Simulation summary

Within DFT (PBEsol), Ti3C (Cmmm) is found to have a lowest q = 0 optical phonon frequency ν_opt (minus sign if imaginary) of 189.2 cm-1.
BiGaK2O4 (P2/m, No. 10) was studied in DFT (PBEsol) (remark: doubtful: two programs disagree under PBEsol), where its lowest q = 0 optical phonon frequency ν_opt (minus sign if imaginary) equals -67.06 cm-1.
HfNbZnC (P-3m1) was studied in hybrid DFT (HSE06), where its lowest q = 0 optical phonon frequency ν_opt (minus sign if imaginary) equals 53.18 cm-1.
Within DFT (r2SCAN), HP-bismuth sesquioxide (-1.6% (10-10) biaxial strain) is found to have a lowest q = 0 optical phonon frequency ν_opt (minus sign if imaginary) of 29.98 cm-1, an ε∞ (isotropic average) of 6.572 and a long-wavelength refractive index n∞ averaged over polarisation directions of 2.564. As measured, unstrained Bi2O3 (cubic) has a refractive index of 2.42 (at 589 nm).
Within hybrid DFT (HSE06), Li2GeSe3 (Imm2) is found to have a lowest q = 0 optical phonon frequency ν_opt (minus sign if imaginary) of 53.15 cm-1.
Within DFT (PBEsol), AuCsO2 (C2/m, No. 12) is found to have a lowest q = 0 optical phonon frequency ν_opt (minus sign if imaginary) of 48.85 cm-1, a strong-absorption onset (α = 10 μm⁻¹) of 2.990 eV, a reflectance at 589 nm of 18.45 %, a n(589 nm) of 2.505, an imaginary part of the refractive index at 589 nm of 0.026 and a n(193 nm) of 1.800.
AlAuTi (P-62m, No. 189) was studied in MACE-MPA-0 (machine-learned potential), where its lowest q = 0 optical phonon frequency ν_opt (minus sign if imaginary) equals 72.59 cm-1.
Ta2Ca3O8 (R-3m, No. 166) was studied in DFT (r2SCAN), where its lowest q = 0 optical phonon frequency ν_opt (minus sign if imaginary) equals -85.72 cm-1.
HgSn2Pb2S5 (Cm, No. 8) (+0.75% (010) biaxial strain) was studied in MACE-MPA-0 (machine-learned potential), where its lowest q = 0 optical phonon frequency ν_opt (minus sign if imaginary) equals 24.73 cm-1.
Zn2YBaGe2 (P-3m1, No. 164) was studied in DFT (PBEsol), where its lowest q = 0 optical phonon frequency ν_opt (minus sign if imaginary) equals 57.56 cm-1, its phonon contribution to the basal-plane electrical resistivity at room temperature equals 50.38 μΩ cm, its phonon-limited resistivity along the c axis at room temperature equals 190.5 μΩ cm, its total EPC strength λ equals 0.639 and its conduction-electron mean free path at room temperature equals 2.858 nm.
Ag2Au3 (C2/m, No. 12) (+2.4% (001) biaxial strain) was studied in DFT (PBEsol), where its lowest q = 0 optical phonon frequency ν_opt (minus sign if imaginary) equals 67.52 cm-1.
Within DFT (r2SCAN), BiCaAsO6 (P312, No. 149) (+1% (11-20) biaxial strain) is found to have a lowest q = 0 optical phonon frequency ν_opt (minus sign if imaginary) of 108.2 cm-1, an ε∞ (isotropic average) of 3.952 and a long-wavelength refractive index n∞ averaged over polarisation directions of 1.988.
Within DFT (PBEsol), Au2Ga2Te3Se (C2) (-2.4% biaxial strain in the (001) plane) is found to have a lowest q = 0 optical phonon frequency ν_opt (minus sign if imaginary) of 10.62 cm-1.
Within DFT (PBEsol), ilmenite-type zinc tin trioxide (R-3, No. 148) is found to have a lowest q = 0 optical phonon frequency ν_opt (minus sign if imaginary) of 113.1 cm-1.
Within r2SCAN+D3(BJ), As3P (P-1, No. 2) is found to have a lowest q = 0 optical phonon frequency ν_opt (minus sign if imaginary) of 71.96 cm-1.
Sr2STe (R-3m, No. 166) was studied in DFT (r2SCAN), where its lowest q = 0 optical phonon frequency ν_opt (minus sign if imaginary) equals 97.25 cm-1, its average κL at room temperature equals 3.905 W/m·K, its phonon thermal conductivity perpendicular to the c-axis at room temperature equals 3.650 W/m·K, its lattice thermal conductivity in the c direction at room temperature equals 4.415 W/m·K and its κl,avg (300 K, no isotope scattering) equals 3.962 W/m·K.